compound & theory & result \\
\hline
slab of platinum on rhenium on ruthenium (0001) subjected to −2 percent strain at 220 °C & RPBE & d-band center -3.06 eV; E$_{exch}$ with layer 2 (minimum) 0.19 eV; adsorption energy (ΔE$_{ads}$) for CO -0.819 eV \\
Pt/Os(0001) (ε = −1%, T = 170 °C) & VASP (RPBE) & d-band center -2.56 eV; E$_{exch}$ with layer 2 (minimum) 0.79 eV; adsorption energy (ΔE$_{ads}$) for CO -1.14 eV; CO–metal stretching vibration frequency in the atop geometry 480 cm^-1; C–O stretching frequency of atop CO 2081 cm^-1 \\
Rh supported on Ir-covered Ru(0001) under an external strain of +1.1% & RPBE & d-band center -1.75 eV; E$_{exch}$ with layer 2 (minimum) 0.19 eV; electrode potential for dissolution 0.783 V \\
Pd/Rh(111) (ε = +1.5%, T = 180 °C) & our DFT code (PBE) & d-band center -2.17 eV; E$_{exch}$ with layer 2 (minimum) 0.42 eV; adsorption energy (ΔE$_{ads}$) for CO -1.59 eV; CO–metal stretching vibration frequency in the atop geometry 438 cm^-1 \\
Pt–Rh–Pt(111) under −1.3% strain at 150 °C & RPBE & d-band center -2.41 eV; E$_{exch}$ with layer 2 (minimum) 0.35 eV \\
Ni3Ag/Rh(111), 0 °C & our DFT code (PBE) & d-band center -1.27 eV; E$_{exch}$ with layer 2 (minimum) 0.09 eV; adsorption energy (ΔE$_{ads}$) for CO -1.97 eV; C–O stretching frequency of atop CO 2016 cm^-1 \\
Au$_3$Ni/Os(0001) under +0.5% strain at 400 °C & RPBE & d-band center -3.78 eV; E$_{exch}$ with layer 2 (minimum) 1.60 eV; adsorption energy (ΔE$_{ads}$) for CO -0.934 eV \\
Os$_3$Ge/Os(0001) under +2% strain at 285 °C & our DFT code (PBE) & d-band center -1.64 eV; E$_{exch}$ with layer 2 (minimum) 1.61 eV; adsorption energy (ΔE$_{ads}$) for CO -1.98 eV; C–O stretching frequency of atop CO 2003 cm^-1 \\